We ran HSE06 on the Ti-F pair (Ti_Si–F_i) in 4H-SiC (4H polytype, charge 0, spin 1/2, on the quasi-cubic site of Si, about Cs symmetry, nucleus: Si with 4 C at 1.81 to 1.96 Å and 1 Ti at 2.58 Å, 2.58 Å from the atom with the most spin) (remark: this charge is never the stable one; rough, as it's sensitive to the k-mesh; the isotropic part lacks core polarization) and found that its isotropic ²⁹Si hyperfine coupling a is -1.30 MHz and its axial ²⁹Si hyperfine coupling b (A∥ = a + 2b) is -0.91 MHz.